Computed values

Q: What does DFT (r2SCAN) give for the Σ75 (7-51)[11-2] symmetric tilt grain boundary in fluorite CoSi2 (remark: a lower structure may exist)?
A: The nearest-neighbor Co-Co distance (shortest) is 2.59 Å, the minimum Co-Si distance is 2.19 Å and the nearest-neighbor Si-Si distance (shortest) is 2.38 Å.